DFT results

crystal	symmetry	theory	theoretical minimum direct energy gap [eV]
Mg2TeS	Pbam	GGA-PBE	2.21